Calculated properties

Formula & Symmetry & Case & Functional & Remark & Result \\
\hline
In$_2$S$_4$Sr & #70 & Va$_{In}$, 32h position, fractional coordinates 0.09, 0, 0.95 & r2SCAN+rVV10 with HSE06 band edges & further charges may be stable & emission linewidth at room temperature for electron capture by the -2 charge state 0.39 eV \\
YAu2GaAl & P4/nmm & - & r²SCAN & - & N(E$_F$) with SOC 0.41 per eV per atom \\
Ga$_3$NbZr$_4$ (100) surface & #140 & Zr termination above Ga & r²SCAN & - & Zr magnetic moment (topmost sites, within atomic spheres) 0.20 Bohr magnetons \\
Ge & - & Bi$_{Ge}$–B$_{Ge}$ complex & HSE & shallow levels aren't counted & equilibrium charge state over the whole gap 0 e \\
ordered Mg$_{0.75}$Zn$_{0.25}$O (111) surface & #123 & a half layer of ZnO termination above MgO, from the bulk band edges & r²SCAN & - & ionisation energy 4.81 eV \\
In$_2$Li$_2$Se$_6$Si & #9 & Va$_{In}$, Wyckoff position 4a at (0.34, 0.07, 0.01), chemical potentials most favourable to the defect & r2SCAN+rVV10 with HSE06 band edges & further charges may be stable & defect formation energy at mid-gap 2.04 eV \\
Ti6O & P-31m & (10-10) surface, ending in 2 Ti over Ti2O & r²SCAN & - & E$_{surf}$ 2.13 J m-2 \\
IrPd$_3$Sn$_4$Sr$_2$ & #115 & Sr vacancy (Va$_{Sr}$) diffusion, path: the easiest & r2SCAN on a learned potential's paths & - & migration barrier 2.54 eV \\
AuFNi (041) surface & #36 & a half layer of Ni termination above F and, on the other side, a half layer of Ni termination above AuF & r²SCAN & - & average surface energy of the two slab faces 0.77 J m-2; directionally averaged mean tensile surface stress f 0.4 N/m \\
InP & - & Va$_{P}$–O$_{P}$ complex & r²SCAN & the host may rearrange around O_P–v_P(+2) & E$_{bind}$ for (O$_{P}$–Va$_{P}$)[2+] from O$_{P}$[+] + Va$_{P}$[+] (positive = bound) 0.05 eV \\
BiInS$_3$ & #11 & S$_{Bi}$, at the chemical potential limit most favorable to the defect & r2SCAN+rVV10 with HSE06 band edges & - & defect formation energy at mid-gap 0.84 eV \\
C$_2$CaO$_4$ & #53 & Va$_{C}$, 4h position, fractional coordinates 0, 0.43, 0.93 & r2SCAN with HSE06 band edges & - & zero-phonon line energy E$_{ZPL}$ for capture of an electron by the defect with charge +1 3.78 eV; relaxation energy for electron capture in charge state +1 1.60 eV; mean phonon energy E$_{ph}$ for capture of an electron by the +1 charge state 104 meV; lower-bound estimate of the Huang–Rhys parameter S for electron trapping in charge state +1 15.5; classical electron capture barrier for charge state +1 0.74 eV; PL band maximum ħω_max for radiative capture of a CBM electron in charge state +1 2.17 eV \\
Cu$_2$ZnSiSe$_3$S & #31 & random-alloy phase & HSE & - & theoretical energy band gap 1.90 eV \\
ordered AlSb$_{0.25}$As$_{0.75}$ & #215 & Si$_{Al}$, at the chemical potential limit most favorable to the defect & r2SCAN+rVV10 with HSE06 band edges & - & defect formation energy at mid-gap 0.60 eV \\
TiGeO4 & Cmmm & (010) surface, ending in O over TiGeO2 & r²SCAN & - & energy of occupied surface states above the valence band maximum 0.19 eV; scalar surface stress ½ Tr f (positive if tensile) 1.2 N/m \\
orthorhombic SeSn & #62 & H$_{i}$, at the chemical potential limit most favorable to the defect & r2SCAN+rVV10 with HSE06 band edges & - & formation energy at the VBM for charge state +1 1.05 eV; formation energy at the VBM for charge state -1 2.52 eV \\
4H-CSi & #186 & H$_{i}$–As$_{Si}$ complex & HSE & - & (2+/0) defect level above the top of the valence band 1.37 eV; (2+/0) defect level below the bottom of the conduction band 1.77 eV \\
Sc$_{0.5}$Ca$_{0.5}$Ge & #63 & random-alloy phase & r²SCAN & - & ΔE$_{mix}$ 74.7 meV/atom; regular solution parameter Ω 0.598 eV per shared site; mass per unit volume 4.43 g/cc; volume expansion relative to Vegard's rule -0.7 % \\
Co$_2$Sc (100) surface & #227 & a half layer of Co termination above Sc & r²SCAN & - & Co surface-atom displacement along the outward normal, referenced to the slab center -0.18 Å \\
Cu$_2$GeMgSe$_4$ (101) surface & #121 & a half layer of Mg termination above Se, from the bulk band edges & HSE & - & electron affinity (EA) 4.80 eV \\
BaCaMgPSb & #36 & hole trapped by its own lattice distortion & r2SCAN+rVV10 & no self-trapped carrier was found & stabilisation energy of the self-trapped state 0.00 eV \\
Al$_7$N$_8$Y & #8 & Va$_{Al}$, 4b lattice site, (x, y, z) = (0.35, 0.25, 0.18), growth limit where this defect forms most easily & r2SCAN with HSE06 band edges & further charges may be stable & defect formation energy at mid-gap 5.24 eV \\
Al5 Bi3 O12 & Ia-3d, No. 230 & Bi-on-Al antisite, 16a site (0, 0, 0), most favorable growth conditions for the defect & r2SCAN with HSE06 band edges & further charges may be stable & defect formation energy at mid-gap 1.71 eV \\
CdCu$_2$S$_2$Se$_2$Sn & #42 & Co$_{Sn}$, at the chemical potential limit most favorable to the defect & r2SCAN with HSE06 band edges & - & defect formation energy at mid-gap 1.07 eV \\
Cu$_3$O$_6$W & #205 & - & r²SCAN & - & formation energy per atom -1.36 eV/atom \\
Gd$_5$O$_{12}$Y$_3$ (011) surface & #24 & O termination above GdO, from the bulk band edges & HSE & - & electron affinity (EA) 0.49 eV \\
kieserite-type ZnSeO$_4$·H$_2$O (111) surface & - & O termination above O, from the bulk band edges & r²SCAN & - & ionisation energy 8.30 eV \\
IrSi$_3$Y (001) surface & #107 & Y termination above Si and, on the other side, Ir termination above 2 Si & r²SCAN & - & average surface energy of the two slab faces 2.00 J m-2; directionally averaged mean tensile surface stress f 0.4 N/m \\
Cu$_2$O$_3$ & #43 & Li$_{i}$, chemical potential limit: equilibrium with host decomposition phases & r2SCAN with HSE06 band edges & further charges may be stable & formation energy at the VBM for charge state +1 -0.41 eV \\
Br$_8$HgNp$_2$ & #12 & - & r2SCAN+rVV10 & - & theoretical smallest valence-to-conduction band separation at the same k-point 0.39 eV; theoretical band gap including spin-orbit coupling 0.37 eV \\
Al$_2$Ca$_4$O$_{11}$Si$_2$ & #5 & Al$_{Ca}$, 4c site (0.24, 0.51, 0.22) & r2SCAN with HSE06 band edges & - & ZPL position for hole capture by a center of charge 0 5.15 eV; Franck–Condon relaxation energy on hole trapping by the 0 charge state 1.95 eV; average phonon energy for hole capture in charge state 0 54 meV; crossing-point barrier for nonradiative multiphonon hole capture by the center in charge state 0 1.31 eV; emission peak energy for radiative hole capture in charge state 0 3.20 eV; PL FWHM (300 K, hole capture, initial charge 0) 0.87 eV \\
CdP$_4$ & #14 & C$_{P}$, 4e site at (0.4, 0.6, 0.1), most favorable growth conditions for the defect & r2SCAN with HSE06 band edges & - & defect formation energy at mid-gap 1.61 eV \\